Formula & Symmetry & Case & Functional & Semilocal ionisation energy [eV] & Semilocal electron affinity [eV] \\
\hline
Cl1 F2 In1 & C222₁, #20 & (100) slab & r²SCAN+rVV10 & 9.67 & 6.42 \\
Ba2 Cu2 F1 Mg1 O5 Sc1 Se1 Sr2 Te1 & P4/nmm, #129 & (001) slab & r²SCAN+rVV10 & 1.64 & 0.04 \\
As1 Mn1 O7 Re1 & P-3, #147 & (0001) slab & r²SCAN+U+rVV10 & 8.18 & 5.89 \\
Ba2 I2 Na1 P1 & P-3m1, #164 & (0001) slab & r²SCAN+rVV10 & 2.86 & 1.17 \\